Calculated properties

When the reaction Co(acac)3(g) + SiCl4(g) + 7/2 H2(g) → CoSi(s) + 6 C2H4(g) + 3 CO2(g) + 4 HCl(g) (acac: acetylacetonate) is calculated with optB88-vdW//rev-vdW-DF2 (remark: this method missed its lab check, putting depositions too far uphill), the electronic reaction energy is 6.30 eV, the reaction free energy with each gas at 1 bar (200 °C) is 0.13 eV, the reaction free energy with each gas at 1 bar (300 °C) is -1.10 eV and the reaction free energy with each gas at 1 bar (400 °C) is -2.30 eV.
We ran PBE0-D3(BJ)//ωB97X-D3(BJ) on electron-impact cracking of SnFBr2 gas to SnFBr⁺ + Br + 2e⁻ (remark: not checked against measurements) and found that its thermochemical threshold energy at 0 K is 11.40 eV.
When the reaction [Al(N(CH3)2)3]2(g) + Ti(N(CH3)2)2Cl2(g) → TiAl(s) + Al(N(CH3)2)Cl2(g) + 1/2 HN(CH3)2(g) + 13/2 CH3NCH2(g) + 3 H2(g) is calculated with r2SCAN+rVV10//rev-vdW-DF2 (remark: this method missed its lab check, putting depositions too far uphill), the electronic reaction energy is 12.81 eV, the reaction free energy with each gas at 1 bar (200 °C) is 5.00 eV, the reaction free energy with each gas at 1 bar (300 °C) is 3.62 eV and the reaction free energy with each gas at 1 bar (400 °C) is 2.24 eV.
When the elementary step *Ti(NH)Br → *Ti(HBr)N on the N/Ti-terminated (100) surface of TiN is calculated with rev-vdW-DF2, the N-H distance in the transition state (breaking bond) is 3.16 Å, the Br-H distance in the transition state (forming bond) is 1.45 Å, the magnitude of the transition state's imaginary frequency (rigid slab) is 34 cm-1, the net Bader charge on the adsorbate in the transition state is -0.10 e and the zero-point correction to the forward barrier is -0.11 eV.
When the reaction of aqueous HCl with SiH(SiH3)2-H (a cluster model of silicon) that breaks the Si-H bond (with 3 extra waters treated explicitly, 1 mol L⁻¹ preassembled etchant, direct pathway involving no adduct) is calculated with LC-ωPBE-D3(BJ)/SMD//B3LYP-D4 (remark: this method missed its lab check), the Gibbs energy of the reactant complex relative to the separated reactants (25 °C) is 28.2 kJ/mol, the Gibbs energy of the transition state relative to the separated reactants (Si-Cl forms, Si-H breaks and 2 H transfers, 25 °C) is 105.3 kJ/mol and the Gibbs energy of the product complex relative to the separated reactants (25 °C) is -14.2 kJ/mol.
We ran HSE06 ΔSCF on r2SCAN+rVV10 geometries on an O atom (in Cl2HHfO; bonded to H and Hf, and to Hf of the surface) of the adsorbed product of the step O-HfCl3* + H2O → O-HfCl2(OH)* + HCl (earlier: HfCl4 binds at O-H and loses Cl as HCl) on hydroxylated monoclinic HfO2(-111), with 2.3 terminal OH and 2.3 bridging OH per nm² (coverage 0.76 per nm²) (remark: not checked against measurements; the product may have lower forms) and found that its core-level O 1s binding-energy shift (relative to O bonded to 2 H in gaseous H2O) is -2.99 eV.
We ran RPBE//rev-vdW-DF2 on SiF2* dissociation to SiF* + F* on Ni-terminated δ-Ni2Si(100) (cell axes ordered b < a < c) and found that its activation barrier from the adsorbed reactant is 1.00 eV and its energy of the transition state relative to the gas-phase reactant is -0.76 eV.
When the elementary step *SiH4 → *SiH3 + *H on Si-terminated C54-TiSi2(111) in the presence of 4.4 preadsorbed CH3CH(CH3)O per nm² (A = 1.36 nm²) is calculated with optB88-vdW//rev-vdW-DF2 (remark: not checked against measurements; the surface itself rearranges; the layer rearranges into a lower form than its reference; an adsorbed state may be short-lived; it may split as it lands; the layer has a lower arrangement that the search missed; the search may have missed a lower arrangement of the layer), the reaction energy (each species adsorbed separately) is 0.19 eV.
We ran r2SCAN+rVV10 with HSE06 band edges on the point defect Cr_{i} in molybdenite (molybdenum disulfide) (space group P6_3/mmc, hexagonal) (chemical potentials referenced to the elemental phases) (remark: a lower state may be missing; not checked against measurements) and found that its formation energy with Fermi level in mid gap is 1.04 eV and its most stable charge with Fermi level in mid gap is 1 e.
We ran transition-state theory on optB88-vdW//r2SCAN+rVV10 on the reaction O-H* + MoO2Cl2 → O-MoO2Cl* + HCl at a full inhibitor layer of (diethylamino)trimethylsilane (bound by SiMe3(NEt2) + H* → SiC3H9* + C4H11N; 2.8 per nm²), less one molecule per cell, on a-SiO2 with a surface OH coverage of 4.1 per nm² (1.45 nm² supercell, gas pressure 10 Pa) (remark: not checked against measurements; one patch of a glass that a learned potential made; the slab has a lower form; with estimated vibrations) and found that its log10 of the net rate per site in s⁻¹, ignoring competing reactions (250 °C) is -1.4, its log10 of the net rate per site in s⁻¹, ignoring competing reactions (400 °C) is -1.1 and its log10 of the net rate per site in s⁻¹, ignoring competing reactions (550 °C) is -0.9.
We ran ωB97M-V/SMD//B3LYP-D4 on the second transition state in the aqueous oxidation of the Si-Si bond of SiH2(OH)-SiH2BH3⁻ (a cluster model of boron-doped silicon) by peracetic acid (3 further explicit waters, etchant at 1 mol/L, multistep oxidation; at this point: 2 Si-O bonds form, Si-Si breaks and O-O breaks) and found that its Si-Si Wiberg bond order (bond to the leaving group) is 0.75, its intrinsic atomic orbital charge on the central Si is 0.87 e, its intrinsic atomic orbital charge on the leaving Si is 0.38 e and its Si-O Wiberg bond order (forming bond) is 0.07.
We ran harmonic transition-state theory on RPBE//rev-vdW-DF2 on the surface step CHNH(ads) → CNH(ads) + H(ads) on CsCl-structured RuSi(110) with mixed Ru/Si termination and found that its log10 of the forward rate constant in s⁻¹ (200 °C) is 3.6, its log10 of the forward rate constant in s⁻¹ (300 °C) is 5.2, its log10 of the forward rate constant in s⁻¹ (400 °C) is 6.4 and its log10 of the backward rate constant in s⁻¹ (300 °C, per site at unit coverages) is 2.1.
We ran r2SCAN+rVV10//rev-vdW-DF2 on the surface reaction Mo(NH2)I3(ads) → Mo(HI)(NH)I2(ads) on Mo/N-terminated β-Mo2N(001) (remark: this method puts whole depositions too far uphill; the program warned about an electronic state; close to its periodic image, so may depend on the cell's size; a bond is so stretched that an adsorbate may be little more than its pieces) and found that its reaction energy (each species adsorbed separately) is 2.34 eV.
When the point defect Li_{Be} in wurtzite beryllium oxide (space group P6_3mc, hexagonal) (defects of charge -1 at 1×10²⁰ cm⁻³, 300 K, single-mode relaxation time approximation, no scattering by free electrons or holes) is calculated with PBEsol (partly with r2SCAN force constants) + T-matrix and Boltzmann transport (remark: the same calculation in r2SCAN missed its lab check on dopants that give free carriers; the defect's scattering is probably a little low), the phonon frequency (below which 50% of the heat is carried) is 8.1 THz and the phonon mean free path (below which 50% of the heat is carried) is 64 nm.
We ran LAK on r2SCAN geometries on a Ga atom (with a share of the trapped electrons; neighbours O at 1.88, 1.89 and 1.99 Å; nearest metal In at 2.80 Å; 1.66 Å from the defect) at an O vacancy (charge 0; the missing O was bonded to 2 In, 1 Ga and 1 Zn; nearest metals Ga at 1.7 Å, In at 2.0 Å, In at 2.2 Å, Zn at 2.2 Å and Zn at 3.1 Å) in non-crystalline In–Ga–Zn oxide with [In]:[Ga]:[Zn] = 2:1:1 (remark: such values missed their lab check; a learned potential made the glass; it may ionize in a larger cell) and found that its quadrupole coupling C_Q of ⁷¹Ga is 14.5 MHz and its field-gradient asymmetry η is 0.35.
We ran LAK on r2SCAN geometries on an O atom (bonded to 4 Zn; 3.07 Å from the defect) at interstitial H (charge -1; as a hydroxyl; nearest metals In at 2.6 Å, Zn at 2.7 Å, In at 2.8 Å, Zn at 2.8 Å and Zn at 2.9 Å) in amorphous In-Zn oxide (In:Zn = 1:2) (remark: such values missed their lab check; a learned potential made the glass; metals trap two of the electrons, and in HSE06 such forms are almost never as stable as charge +1; includes a lasting rearrangement of the glass) and found that its quadrupole coupling C_Q of ¹⁷O is 2.19 MHz.
We ran r2SCAN+rVV10//rev-vdW-DF2 on the surface reaction NH3_ads → NH2_ads + H_ads on single-crystal Ni(111) (remark: not checked against measurements) and found that its reaction energy (each species adsorbed separately) is -0.06 eV.
We ran PBEsol ΔSCF on r2SCAN+rVV10 geometries on a C atom (bonded to H, 2 C and Pt; one of 2 alike) of intact adsorbed Pt(MeCp)Me3 on clean Ru(0001) (at a coverage of 0.99/nm²) (remark: its lab check passed, but had no case like this; partly dissociated, with a bond stretched by over 18%; at best metastable, as a reacted form is lower) and found that its core-level C 1s binding energy (from the Fermi level, calibrated to one measured line) is 284.33 eV.
When the gas-phase dissociative electron attachment e⁻ + SiH2MeCl → SiH2Me⁻ + Cl is calculated with CCSD(T)//ωB97X-D3(BJ) (remark: not checked against measurements), the thermochemical threshold energy at 0 K is 3.65 eV.
When the reaction of SiF4 with Si2H6 to form SiH3SiF3 and SiH3F in the gas phase is calculated with transition-state theory with Eckart tunneling on r2SCAN-D4//ωB97X-D3(BJ) (remark: not checked against measurements), the log10 of the rate constant in cm³ molecule⁻¹ s⁻¹ (100 °C, high-pressure limit) is -45.5, the log10 of the rate constant in cm³ molecule⁻¹ s⁻¹ (200 °C, high-pressure limit) is -38.8, the log10 of the rate constant in cm³ molecule⁻¹ s⁻¹ (300 °C, high-pressure limit) is -34.4 and the log10 of the rate constant in cm³ molecule⁻¹ s⁻¹ (400 °C, high-pressure limit) is -31.2.
When a Zn atom (bonded to 5 O; 2.59 Å from the defect) at interstitial H (charge -1; as a hydroxyl; nearest metals Zn at 2.5 Å, Zn at 2.6 Å, In at 2.6 Å, In at 2.6 Å and In at 2.8 Å) in a-InZnO (In:Zn = 2:1) is calculated with r2SCAN (remark: not checked against measurements; a learned potential made the glass; it may ionize in a larger cell; metals trap two of the electrons, and in HSE06 such forms are almost never as stable as charge +1; includes a lasting rearrangement of the glass; without the cell's charged background, about 0.2 eV higher per unit of positive charge; with the core hole its sign may differ), the initial-state Zn 1s binding-energy shift (relative to its element's mean in the defect-free film) is -0.11 eV and the initial-state Zn 1s binding-energy shift (relative to the same atom without the defect) is 0.08 eV.
When gaseous CrI2 (name: chromium diiodide) is calculated with ωB97M-V//ωB97X-D3(BJ) (remark: spin-contaminated), the change in the cation's energy on relaxing from the neutral's geometry (the cation is rearranged) is -0.29 eV.
We ran LC-ωPBE-D3(BJ)/SMD//B3LYP-D4 with no outer waters on the aqueous conversion of [Cu(C3H2O4)(H2O)3] (square pyramidal, doublet, ligand bound by 2 carboxyl O) to [Cu(C3H2O4)(H2O)2] (square planar, doublet, ligand bound by 2 carboxyl O) (balanced by liquid water; ligand, in any protonation state: malonate) (remark: not checked against measurements) and found that its standard Gibbs energy change at 25 °C is 1.3 kJ/mol.
When InGaZnO4 (amorphous, OH-terminated, rearranged) with Cl substituted for OH at an areal density of 0.9 nm⁻² (cell area 1.16 nm²) is calculated with rev-vdW-DF2//r2SCAN+rVV10 (remark: one patch of a glass that a learned potential made), the shift of the vacuum level from the unmodified surface (against the potential deep in the slab) is 0.49 eV.